Simulation summary

| Crystal | Space group | Theory | Remark | ΔE<sub>f</sub> [eV/atom] |
|---|---|---|---|---|
| IrNiSi | P4/nmm | TPSS | doubtful: it includes the strain energy of another functional's geometry | -0.52 |
| Ga<sub>3</sub>NbZr<sub>4</sub> | I4/mmm | SG4 | - | -0.47 |
| Sn<sub>7</sub>Ge<sub>4</sub>Pb | P3m1 | optB88-vdW | doubtful: it includes the strain energy of another functional's geometry | 0.08 |
| W<sub>2</sub>ZnY<sub>2</sub>Pb<sub>2</sub>O<sub>12</sub> | R-3 | PBEsol | - | -2.35 |
| CdPb<sub>3</sub>Se<sub>2</sub>Te<sub>2</sub> | R-3m | SevenNet-0 (machine-learned potential) | - | -0.47 |
| ZnCuRuMg | Pmmm | optPBE-vdW | - | -0.10 |
| Ge<sub>2</sub>Pb<sub>9</sub>C<sub>5</sub> | R3m | PBEsol | - | 1.01 |
| TaIr2Co | Ama2 | LDA | - | -0.54 |
| BiAgSiSe<sub>4</sub> | I-4 | r2SCAN-L | - | -0.31 |
| tetragonal BaYFe$_{2}$O$_{5}$ | P4/mmm | LAK | not the ground state; doubtful: it includes the strain energy of another functional's geometry | -2.62 |
| molybdenum diphosphide | Pa-3 | r²SCAN | - | 0.09 |
| NiRu<sub>3</sub>W<sub>2</sub> | Cm | r2SCAN+rVV10 | - | 0.17 |